Computed values

Calculations on CoGa2Se4 [#121] (+1.5% biaxial strain in the (001) plane, other dimensions held) with LDA yield a magnetic moment of 0.00 Bohr magnetons per atom.
With HSE, we obtain for WAlSe2S2 [Cmmm] a DOS within ~0.4 eV of EF of 0.444 states/eV per atom and a largest normal-mode wavenumber at the simulation cell's Brillouin-zone center of 434.0 1/cm.
Calculations on ordered K2RbAu2Br0.5Cl0.5 [#119] with PET-OMat-S (machine-learned potential) yield a transverse acoustic velocity vT in polycrystalline form of 1.190 km/s and a θD from the mean sound velocity of 122.6 K.
Calculations on Pt3Ga [#221] (on the lattice of Pt3Pb) with WC yield a softest optical mode frequency at q = 0 (negative if unstable) of 22.42 1/cm.